DFT results

According to r2SCAN+rVV10, a free-standing (010) slab of antipolar orthorhombic (Pbca) ZrO2 with 4 cation layers (bare slab, Miller indices for a 10.1 × 5.3 × 5.1 Å cell) (remark: not checked against measurements) has an in-plane surface stress τ in the direction of the 5.08 Å cell vector (positive in tension) of -2.21 N/m, a surface stress σs perpendicular to the 5.08 Å cell vector (negative if compressive) of -4.42 N/m and a magnitude of the shear component of the surface stress along the 5.08 Å axis of 0.00 N/m.